{"formula": "Al2Ti", "sg": "Cmmm", "case": "randomly placed Al atoms on Ti sites, 6.2 per 100 lattice sites, or 19% of the Ti sites", "xc": "LDA on PBEsol geometries", "density of states at the Fermi level [states/(eV atom)]": 0.51}
{"formula": "alpha-quartz SiO2", "sg": "P3221", "case": "Zn on Si's site, in its lowest form at each charge", "xc": "hybrid DFT (HSE06)", "remark": "the supercell may bias an open shell's anisotropy; it may have changed its form; not checked against measurements", "ΔE_form (+2% biaxial strain, (001) plane, q = -1, EF at VBM) [meV]": -187}